| Crystal | Space group | Theory | Result |
|---|---|---|---|
| orthorhombic In1 S1 Sc3 | Pnma, #62 | r2SCAN+rVV10 | calculated density 4.35 g cm⁻³; decomposition energy ΔE_d (compound minus competing phases) 83 meV per atom; cohesive energy E_c 4.75 eV per atom; density of states at the Fermi energy 0.73 per eV per atom |
| tetragonal Ag2 Be1 Se4 Si1 | I-4, #82 | HSE06 | calculated E_gap 2.48 eV |